Relaxed structures from a DFT study of the step F* + BF2* → BF3 (earlier: BF3 dissociates at its bond to F) on bare Rh(111)

They can include metastable forms, forms that only their symmetry keeps from distorting, and reference structures, such as a clean host or a free molecule. Many lattices were held, and may come from another functional. Learned potentials proposed many of the starting structures, and made any amorphous part.

A slab (1 B, 3 F and 64 Rh atoms), relaxed in r2SCAN+rVV10 with the first 32 atoms held:
68
Lattice="10.7142 0 0 -5.3571 9.2788 0 0 0 19" pbc="T T F"
Rh 0 1.546 4.75
Rh 2.679 1.546 4.75
Rh 5.357 1.546 4.75
Rh 8.036 1.546 4.75
Rh -1.339 3.866 4.75
Rh 1.339 3.866 4.75
Rh 4.018 3.866 4.75
Rh 6.696 3.866 4.75
Rh -2.679 6.186 4.75
Rh 0 6.186 4.75
Rh 2.679 6.186 4.75
Rh 5.357 6.186 4.75
Rh -4.018 8.506 4.75
Rh -1.339 8.506 4.75
Rh 1.339 8.506 4.75
Rh 4.018 8.506 4.75
Rh 1.339 0.773 6.937
Rh 4.018 0.773 6.937
Rh 6.696 0.773 6.937
Rh 9.375 0.773 6.937
Rh 0 3.093 6.937
Rh 2.679 3.093 6.937
Rh 5.357 3.093 6.937
Rh 8.036 3.093 6.937
Rh -1.339 5.413 6.937
Rh 1.339 5.413 6.937
Rh 4.018 5.413 6.937
Rh 6.696 5.413 6.937
Rh -2.679 7.732 6.937
Rh 0 7.732 6.937
Rh 2.679 7.732 6.937
Rh 5.357 7.732 6.937
Rh -0.001 0.004 9.097
Rh 2.679 0.003 9.095
Rh 5.345 0.035 9.15
Rh 8.025 0.005 9.099
Rh 1.343 2.314 9.105
Rh 4.019 2.32 9.09
Rh 6.695 2.322 9.077
Rh 9.367 2.323 9.094
Rh -0.005 4.647 9.089
Rh 2.698 4.627 9.127
Rh 5.353 4.641 9.084
Rh 8.01 4.632 9.135
Rh -4.022 6.964 9.095
Rh -1.343 6.957 9.074
Rh 1.331 6.966 9.093
Rh 4.014 6.966 9.09
Rh 8.052 1.535 11.247
Rh -0.013 6.193 11.246
Rh 5.344 6.224 11.244
Rh 5.35 1.517 11.338
Rh -0.022 1.557 11.255
Rh 2.618 1.557 11.259
Rh -1.338 3.875 11.252
Rh 1.311 3.883 11.255
Rh 3.971 3.903 11.272
Rh 6.719 3.89 11.264
Rh -2.682 6.206 11.251
Rh 2.662 6.199 11.251
Rh -4.032 8.507 11.255
Rh -1.355 8.495 11.306
Rh 1.354 8.49 11.267
Rh 4.01 8.511 11.254
F 5.365 3.147 12.835
B 4.453 0.264 13.09
F 3.48 0.966 13.717
F 0.048 9.082 13.91

A slab (1 B, 3 F and 64 Rh atoms), relaxed in rev-vdW-DF2 with the first 32 atoms held:
68
Lattice="10.7142 0 0 -5.3571 9.2788 0 0 0 19" pbc="T T F"
Rh 0 1.546 4.75
Rh 2.679 1.546 4.75
Rh 5.357 1.546 4.75
Rh 8.036 1.546 4.75
Rh -1.339 3.866 4.75
Rh 1.339 3.866 4.75
Rh 4.018 3.866 4.75
Rh 6.696 3.866 4.75
Rh -2.679 6.186 4.75
Rh 0 6.186 4.75
Rh 2.679 6.186 4.75
Rh 5.357 6.186 4.75
Rh -4.018 8.506 4.75
Rh -1.339 8.506 4.75
Rh 1.339 8.506 4.75
Rh 4.018 8.506 4.75
Rh 1.339 0.773 6.937
Rh 4.018 0.773 6.937
Rh 6.696 0.773 6.937
Rh 9.375 0.773 6.937
Rh 0 3.093 6.937
Rh 2.679 3.093 6.937
Rh 5.357 3.093 6.937
Rh 8.036 3.093 6.937
Rh -1.339 5.413 6.937
Rh 1.339 5.413 6.937
Rh 4.018 5.413 6.937
Rh 6.696 5.413 6.937
Rh -2.679 7.732 6.937
Rh 0 7.732 6.937
Rh 2.679 7.732 6.937
Rh 5.357 7.732 6.937
Rh -0.002 0.005 9.106
Rh 2.677 0.004 9.104
Rh 8.025 0.005 9.107
Rh 1.34 2.316 9.111
Rh 4.017 2.322 9.103
Rh 6.693 2.323 9.095
Rh 9.367 2.324 9.104
Rh -0.007 4.646 9.101
Rh 2.694 4.63 9.134
Rh 5.352 4.642 9.098
Rh 8.012 4.634 9.142
Rh -4.022 6.965 9.104
Rh -1.344 6.958 9.091
Rh 1.33 6.966 9.103
Rh 4.013 6.966 9.101
Rh 5.345 0.031 9.155
Rh 8.049 1.539 11.266
Rh -0.018 1.557 11.272
Rh 2.626 1.555 11.269
Rh -1.338 3.875 11.272
Rh 1.314 3.88 11.271
Rh 3.976 3.9 11.288
Rh 6.716 3.891 11.282
Rh -2.682 6.205 11.271
Rh -0.011 6.192 11.267
Rh 2.664 6.199 11.269
Rh 5.345 6.224 11.262
Rh -4.031 8.51 11.273
Rh -1.353 8.499 11.324
Rh 1.353 8.494 11.28
Rh 4.01 8.514 11.272
Rh 5.348 1.52 11.35
F 5.366 3.166 12.883
B 4.498 0.202 13.141
F 3.538 0.879 13.819
F 0.142 9.013 13.918

A slab (1 B, 3 F and 64 Rh atoms), relaxed in PBEsol with the first 32 atoms held:
68
Lattice="10.7142 0 0 -5.3571 9.2788 0 0 0 19" pbc="T T F"
Rh 0 1.546 4.75
Rh 2.679 1.546 4.75
Rh 5.357 1.546 4.75
Rh 8.036 1.546 4.75
Rh -1.339 3.866 4.75
Rh 1.339 3.866 4.75
Rh 4.018 3.866 4.75
Rh 6.696 3.866 4.75
Rh -2.679 6.186 4.75
Rh 0 6.186 4.75
Rh 2.679 6.186 4.75
Rh 5.357 6.186 4.75
Rh -4.018 8.506 4.75
Rh -1.339 8.506 4.75
Rh 1.339 8.506 4.75
Rh 4.018 8.506 4.75
Rh 1.339 0.773 6.937
Rh 4.018 0.773 6.937
Rh 6.696 0.773 6.937
Rh 9.375 0.773 6.937
Rh 0 3.093 6.937
Rh 2.679 3.093 6.937
Rh 5.357 3.093 6.937
Rh 8.036 3.093 6.937
Rh -1.339 5.413 6.937
Rh 1.339 5.413 6.937
Rh 4.018 5.413 6.937
Rh 6.696 5.413 6.937
Rh -2.679 7.732 6.937
Rh 0 7.732 6.937
Rh 2.679 7.732 6.937
Rh 5.357 7.732 6.937
Rh -0.002 0.002 9.077
Rh 2.678 0.003 9.077
Rh 5.346 0.033 9.121
Rh 8.025 0.003 9.077
Rh 1.342 2.315 9.084
Rh 4.017 2.32 9.075
Rh 6.696 2.323 9.063
Rh 9.367 2.322 9.073
Rh -0.006 4.645 9.069
Rh 2.695 4.629 9.103
Rh 5.353 4.641 9.068
Rh 8.01 4.63 9.109
Rh -1.343 6.953 9.057
Rh 1.331 6.966 9.072
Rh 4.014 6.964 9.071
Rh 6.693 6.964 9.074
Rh 8.052 1.536 11.205
Rh -0.02 1.556 11.212
Rh 2.622 1.553 11.22
Rh -1.337 3.873 11.209
Rh 1.313 3.881 11.211
Rh 3.978 3.902 11.227
Rh 6.716 3.89 11.222
Rh -2.681 6.202 11.207
Rh -0.01 6.19 11.205
Rh 2.664 6.199 11.208
Rh 5.345 6.224 11.203
Rh -4.033 8.506 11.211
Rh 1.352 8.49 11.223
Rh 4.007 8.512 11.211
Rh 5.345 1.518 11.295
Rh -1.357 8.496 11.253
F 5.377 3.164 12.789
B 4.471 0.301 13.023
F 3.478 0.979 13.664
F 0.053 9.094 13.855
